Calculated properties

the reaction Mo(PhEt)2* + O* → Mo(PhEt)* + cyclo[C(CH2CH3)(O)CHCHCHCHCH]* on Mo(110) (PhEt: ethylbenzene) was studied in r²SCAN+rVV10//rev-vdW-DF2 (remark: the same calculation in rev-vdW-DF2 missed its lab check; the path may rise further; only an estimate, as no saddle converged), where its activation energy relative to the separately adsorbed reactants equals 1.46 eV.

Within optB88-vdW//rev-vdW-DF2, the reaction Ir(Cp)* + O* → Ir(cyclo[CCHCHCHCH])* + OH* on Ir(111) (remark: the same calculation in rev-vdW-DF2 missed its lab check) is found to have an activation energy relative to the separately adsorbed reactants of 1.97 eV.

Within rev-vdW-DF2, the reaction CH3CHC(C)O* + O* → CH2CHC(C)O* + OH* on Ru(10-15) (remark: this method missed its lab check) is found to have an activation energy relative to the separately adsorbed reactants of 1.64 eV.

Within RPBE//rev-vdW-DF2, the reaction iPr-amd* + N2H4* → HiPr-amd* + NH2NH* on Cu(111) (HiPr-amd: N,N'-diisopropylacetamidine, iPr-amd: N,N'-diisopropylacetamidinate) is found to have an activation energy relative to the separately adsorbed reactants of 0.93 eV.

MoO<sub>2</sub>Cl<sub>2</sub>(a) + H(a) → MoO<sub>2</sub>Cl(a) + HCl(a) on Mo<sub>3</sub>Si(110) (Si-terminated) was studied in optB88-vdW//rev-vdW-DF2 (remark: the same calculation in rev-vdW-DF2 missed its lab check), where its activation energy relative to the separately adsorbed reactants equals 1.18 eV.

the hydrogenation of hfac* by H<sub>2</sub>O<sub>2</sub>* to hfacH* and OOH* on Rh(111) (Hhfac: hexafluoroacetylacetone (enol), hfac: hexafluoroacetylacetonate) was studied in optB88-vdW//rev-vdW-DF2 (remark: the same calculation in rev-vdW-DF2 missed its lab check; a lower minimum lies just before the saddle), where its activation energy relative to the separately adsorbed reactants equals 0.15 eV.

the formation of Al(CH<sub>3</sub>CH(CH<sub>2</sub>)CH<sub>3</sub>)2Cl* and Ta(CH<sub>3</sub>)<sub>3</sub>Cl* from Al(CH<sub>3</sub>CH(CH<sub>2</sub>)CH<sub>3</sub>)2* and Ta(CH<sub>3</sub>)<sub>3</sub>Cl<sub>2</sub>* on the Al termination of Al<sub>3</sub>Ta(110) was studied in rev-vdW-DF2 (remark: this method missed its lab check; an adsorbed state has a lower form, perhaps behind a barrier; a lower minimum lies just before the saddle; further bonds break past the saddle; the top lies below the separated reactants or products), where its activation energy relative to the separately adsorbed reactants equals -0.70 eV.

the reaction MoI4* + Si* → MoI3* + SiI* on Si-terminated hexagonal MoSi2(10-11) was studied in RPBE//rev-vdW-DF2 (remark: the surface itself rearranges; a lower path, on which other bonds change too, may exist), where its activation energy relative to the separately adsorbed reactants equals 0.85 eV.

Within RPBE//rev-vdW-DF2, the reaction between surface-bound Ta(NH)F<sub>2</sub> and one hydrogen adatom to give Ta(NH)F and HF, both adsorbed, on the N-terminated (10-11) face of epsilon-phase TaN (remark: freeing the products takes more than this barrier; only an estimate, as no saddle converged; a reactant or product has no intact minimum) is found to have an activation energy relative to the separately adsorbed reactants of 2.65 eV.

Within rev-vdW-DF2, H<sub>2</sub>_ads + Cl_ads -> HCl_ads + H_ads on NiSi(111) (mixed Ni/Si-terminated) (remark: this method missed its lab check) is found to have an activation energy relative to the separately adsorbed reactants of 1.21 eV.

the surface reaction TiI4* + AlI2* ⟶ AlI3* + TiI3* on the Al-terminated Al3Ti(110) slab was studied in RPBE//rev-vdW-DF2 (remark: close to its periodic image, so may depend on the cell's size; further bonds break past the saddle), where its activation energy relative to the separately adsorbed reactants equals 0.54 eV.

CH<sub>3</sub>* + O* → CH<sub>2</sub>* + OH* on Pt(111) was studied in r²SCAN+rVV10//rev-vdW-DF2 (remark: the same calculation in rev-vdW-DF2 missed its lab check), where its activation energy relative to the separately adsorbed reactants equals 1.60 eV.

Within rev-vdW-DF2, the reaction Sc(Me-amd)* + H* → Sc* + HMe-amd* on Sc/Si-terminated ScSi(010) (axes c < a < b) (HMe-amd: N,N'-dimethylacetamidine, Me-amd: N,N'-dimethylacetamidinate) (remark: this method missed its lab check; the program warned about an electronic state) is found to have an activation energy relative to the separately adsorbed reactants of 2.68 eV.

Within RPBE//rev-vdW-DF2, the reaction CH3N(CH)CHCN(CH2)CH3* + O* → CH3N(C)CHCN(CH2)CH3* + OH* on Co(0001) (remark: close to its periodic image, so may depend on the cell's size) is found to have an activation energy relative to the separately adsorbed reactants of 1.29 eV.

the reaction WCp2* + O* → W(cyclo[CCHCHCHCH])(Cp)* + OH* on W(110) was studied in optB88-vdW//rev-vdW-DF2 (remark: the same calculation in rev-vdW-DF2 missed its lab check), where its activation energy relative to the separately adsorbed reactants equals 1.65 eV.